Simulation summary

compound	space group	system	theory	remark	result
tetragonal In4SiCS2	I-42m, tetragonal	-	PBEsol	-	formation energy from the elements 0.03 eV per atom
tetragonal TiVGe	P4/nmm, tetragonal	-	r2SCAN+D3(BJ)	-	atomic volume 14.7 A^3/atom
Ba3SrV2O8	Amm2	-	vdW-DF	doubtful: it includes the strain energy of another functional's geometry	formation energy from the elements -3.00 eV per atom
Pb2CdSnSe4	P2/m	neutral Sn-on-Cd antisite, 32-atom cell, from the pure elements	AM05	doubtful: it includes the strain energy of another functional's geometry	energy of formation -0.08 eV
Hf3GeN2	P63/mmc	-	r2SCAN	-	formation energy from the elements -1.42 eV per atom
monoclinic CaSn2Se3	C2/m, monoclinic	(010) surface, thickness t = 12.7 Å	HISS	-	calculated energy band gap 1.02 eV
orthorhombic Sr2CuO3	Immm, orthorhombic	Br at the O position (next to 1 Cu), 1 in every 15 substituted	N12	-	mean density of states in a window of roughly ±0.4 eV centred on EF 0.184 states/eV per atom
tetragonal La2Ag3Zn4In	P-4m2, tetragonal	neutral Ag vacancy (4-fold site), 30-atom supercell	r2SCAN	-	mean density of states in a window of roughly ±0.4 eV centred on EF 0.658 states/eV per atom
tetragonal FeIr2Rh	I-4m2, tetragonal	(100) surface, thickness t = 5.6 Å	optB88-vdW	doubtful: it includes the strain energy of another functional's geometry	E_surf 3.02 J/m^2
Cs4PtO4	C2/m	(010) surface, 9.9 Å film	LDA	doubtful: it includes the strain energy of another functional's geometry	E_surf 0.59 J/m^2
ZrSnS2Te2	-	P at the S position (next to 2 Sn and 1 Zr) in a sheet, 1 in every 12 substituted	SOGGA	doubtful	electron work function 5.33 eV
InCrS3	-	ultrathin sheet	HSE06	-	E_vac − E_VBM 6.85 eV
monoclinic Ga4Al3As6Sb	Cm, monoclinic	neutral As antisite on the Al site (site 1 of 3), 56 atoms per supercell, pure elements as reference	PET-OMat-S (machine-learned potential)	-	energy of formation 1.81 eV
monoclinic PdF5	C2/c, monoclinic	neutral native F interstitial, Pd-rich limit, 36-atom supercell	rVV10	-	energy of formation 1.90 eV
gamma-MoC	-	-	HSE06	-	mean density of states in a window of roughly ±0.4 eV centred on EF 0.167 states/eV per atom
tetragonal TaNbW4Mo2	P-4m2, tetragonal	-	TM	-	mean density of states in a window of roughly ±0.4 eV centred on EF 0.438 states/eV per atom
hexagonal V4InC2Sb	P-6m2, hexagonal	-	PET-OMAD-S (machine-learned potential)	without LO-TO splitting	maximum zone-center phonon frequency (no LO-TO splitting) 678 1/cm
AcTlI	-	neutral Tl antisite on the I site in a sheet, 24-atom supercell	r2SCAN	-	E_vac − E_VBM 3.92 eV
monoclinic BaSrGeS4	P2_1/m, monoclinic	-	r2SCAN	-	atomic volume 26.8 A^3/atom
RhCo	I41/amd	-	r2SCAN	doubtful	C44 127.0 GPa; Poisson's ratio from the Hill-averaged bulk and shear moduli 0.314; longitudinal sound velocity vl (polycrystalline) 5.751 km/s; vt (polycrystal) 2.995 km/s; elastic Debye temperature θD 427.1 K
GaAlBN3	Cmc21	neutral Al-on-Ga antisite, 24-atom cell	M06	-	calculated widest band gap in the vicinity of the Fermi level 6.165 eV; calculated energy gap between occupied and unoccupied states 6.165 eV
tetragonal NbAlC	P4/nmm, tetragonal	neutral C vacancy, 48-atom supercell	PBEsol	-	mean density of states in a window of roughly ±0.4 eV centred on EF 0.424 states/eV per atom
trigonal Ba3FeSn2O9	P-3m1, trigonal	Ca at the Ba position (site 2 of 2), 1 in every 9 substituted	HISS	-	net spin magnetisation per cell 12 μ_B; highest spin moment of any atom 3.881 μ_B
Cs5HBr4	I4/mmm	-	PBEsol	-	calculated energy band gap 2.70 eV
tetragonal Ba2InO3F	P4/nmm, tetragonal	(100) surface, thickness t = 4.2 Å	HSE06	-	E_vac − E_VBM 5.42 eV
Sc9ZrAl2	P4/mmm	Sn substituting for Al, 1 in 4	r2SCAN+SOC	doubtful: it includes the strain energy of another functional's geometry	substitution energy -0.84 eV
tetragonal WFePt2	I4/mmm, tetragonal	(100) surface, thickness t = 7.5 Å	PBEsol+DMFT	-	maximum long-time d-shell magnetic moment in the paramagnetic phase 2.381 μ_B; max. instantaneous d moment 2.660 μ_B
AgZnGa	I4mm	(110) surface, 12.2 Å film	TASK	-	electron work function 4.01 eV
SiGeC4N8	P-43m	-	PBEsol	-	atomic volume 22.2 A^3/atom
In8BiAs9	R3m	far pair	PBEsol	-	calculated energy gap between occupied and unoccupied states 0.000 eV
tetragonal BaYCo4P4	P4/mmm, tetragonal	(101) surface, thickness t = 10.6 Å	HSE06	doubtful: it includes the strain energy of another functional's geometry	E_surf 1.15 J/m^2
monoclinic Ga4Al2N3P3	P2, monoclinic	neutral Al vacancy (site 2 of 2), 24 atoms per supercell, pure elements as reference	PBEsol	-	energy of formation 3.32 eV